Computed values

cubic In₂AuPd (space group Fm-3m, no. 225) by DFT (PBEsol) → K_0 116 GPa
tetragonal Pt₅MoV₄ (space group P4/mmm, no. 123) by DFT (PBEsol) → K_0 277 GPa
Sr4Ca4SiGe3 (space group I4mm) by DFT (r2SCAN) → K_0 34 GPa
tetragonal Pd₈Mg (space group I4/mmm, no. 139) by EAM (force field) → K_0 162 GPa
orthorhombic Rh₃IrV₆ (space group Amm2, no. 38) by MACE-MPA-0 (machine-learned potential) → K_0 187 GPa
orthorhombic CoPTe (space group Pmn2₁, no. 31) by DFT (PBEsol) → K_0 138 GPa
AsPTe3 (space group C2/m) by r²SCAN+D3(BJ) → K_0 35 GPa
monoclinic PtSn₂S₆ (space group C2/m, no. 12) by MACE-MPA-0+D3(BJ) (machine-learned potential) → K_0 49 GPa
LuAlH6 (space group Fm-3m) by SevenNet-0 (machine-learned potential) → K_0 52 GPa
Ru2Co5Ni3 (space group P3m1) by PET-OMat-S (machine-learned potential) → K_0 200 GPa
trigonal Pt₂MgSrSi₂ (space group P-3m1, no. 164) by DFT (PBEsol) → K_0 98 GPa
tetragonal RuTa₄ (space group I4/m, no. 87) by DFT (PBEsol) → K_0 235 GPa
rhombohedral RbCsHCl (space group R3m, no. 160) by SevenNet-l3i5 (machine-learned potential) → K_0 5 GPa
tetragonal GaZn₂Co₂ (space group P4/mbm, no. 127) by PET-OMat-S (machine-learned potential) → K_0 127 GPa
tetragonal Sn₃ZnMg₄ (space group P4/mmm, no. 123) by DFT (PBEsol) → K_0 50 GPa
TiNiCo6 (space group Fm-3m) by EAM (force field) → K_0 162 GPa
rhombohedral MnCa₂I₆ (space group R-3, no. 148) by rVV10 → K_0 18 GPa
tetragonal Al₂SiTe (space group I-42d, no. 122) by hybrid DFT (HSE06) → K_0 59 GPa
Fe4Si3Ge (space group Im-3m) by DFT (r2SCAN) → K_0 252 GPa
tetragonal CuRuSr₂O₆ (space group I4/m, no. 87) by MACE-MPA-0 (machine-learned potential) → K_0 118 GPa
SrZnOTe (space group P63mc) by SevenNet-0 (machine-learned potential) → K_0 48 GPa
BaV2F12 (space group P1) by rVV10 → K_0 19 GPa
tetragonal AgV₄S₈ (space group I-4m2, no. 119) by MACE-MPA-0 (machine-learned potential) → K_0 52 GPa
CaMgAgAu4 (space group I-4m2) by PET-OMAD-S (machine-learned potential) → K_0 95 GPa
rhombohedral ordered PbSnS₁.₅Se₀.₅ (space group R-3m, no. 166) by DFT (PBEsol) → K_0 59 GPa
monoclinic ReMoS₃Te (space group Pm, no. 6) by rVV10 → K_0 47 GPa
cubic Ga₆FeY₂ (space group Fm-3m, no. 225) by DFT (PBEsol) → K_0 95 GPa
tetragonal Al₄PtNiCo₄Ir₂Ti₄ (space group I-42m, no. 121) by PET-OMat-S (machine-learned potential) → K_0 176 GPa
rhombohedral SiSbSe₃ (space group R-3, no. 148) by SevenNet-0+D3(BJ) (machine-learned potential) → K_0 25 GPa
orthorhombic SnIn₂ZnN₄ (space group Pmm2, no. 25) by GAM → K_0 109 GPa
Hf2ZrIrN (space group Cmcm) by DFT (PBEsol) → K_0 198 GPa
scheelite SrWO4 (space group I41/a) by DFT (r2SCAN) → K_0 74 GPa; vs lab value: bulk modulus = 64 GPa